Computed values

Cr1 Fr1 K2 O4 [#121], v_Cr⁰ defect, supercell size: 32 atoms
functional: GGA-PBEsol
electronic DOS in a window of about ±0.4 eV centered on the Fermi energy: 0.492 states/eV per atom
spin polarization near the Fermi level: 21.05 %
net magnetic moment of the simulation cell (spin only): 1.975 μB
max. atomic spin moment ms: 0.332 μB

Co3 Ru2 [#12]
functional: r2SCAN meta-GGA
magnetic moment per atom: 1.51 μB/atom

platinum disulphide [#166], isolated sheet, 3-layer slab
functional: rev-vdW-DF2
electron affinity χ: 5.04 eV

Al5 La1 Rh1 [#123]
functional: r2SCAN+SOC
electronic DOS in a window of about ±0.4 eV centered on the Fermi energy: 0.270 states/eV per atom

Ba2 La1 Ru1 S6 [#225]
functional: r2SCAN meta-GGA
remark: not the ground state
calculated bandgap: 0.00 eV

Au2 Pd5 Zn2 [#12]
functional: PET-OMAD-S (machine-learned potential)
wavenumber of the lowest-lying optical phonon at the Brillouin zone centre (negative if imaginary): 77.13 cm⁻¹

B2 VRu [#221], Lu_V defect, 25% Lu-doped
functional: DFT-LDA
remark: doubtful
net magnetic moment of the simulation cell (spin only): 0.000 μB
max. atomic spin moment ms: 0.000 μB

ferroelectric lithium metaniobate, Te_Li defect, 1 of 8 replaced
functional: HSE06 hybrid DFT
calculated largest eigenvalue gap in the neighborhood of the Fermi level: 2.890 eV
calculated gap between the highest occupied and lowest unoccupied levels: 0.000 eV
measured: undoped LiNbO3 (trigonal, R3c): band gap = 4.0 eV

Nb2 Si2 Ta1 [#127]
functional: GGA-PBEsol
electronic DOS in a window of about ±0.2 eV centered on the Fermi energy: 0.615 states/eV per atom

Cs5 Cu1 Sb2 [#166]
functional: r2SCAN meta-GGA
direction-averaged hole mass mh (harmonic mean): 0.928 m_e

(1 0 0) Cd1 Cs2 Ge1 Te4 surface [#121], film thickness 18.0 Å
functional: WC
calculated bandgap: 0.97 eV

Pt1 Si2 [#225], Al_Pt defect, 1 of 16 replaced
functional: GGA-PBEsol
electronic DOS in a window of about ±0.4 eV centered on the Fermi energy: 0.304 states/eV per atom